Simulation summary

When monoclinic PbCdHgSeTe2 in Cm is calculated with PBE0 (remark: doubtful: it includes the strain energy of another functional's geometry), the mixing enthalpy with respect to Cm PbCd2SeTe2 and Cm PbHg2SeTe2 is 2.790 meV/atom.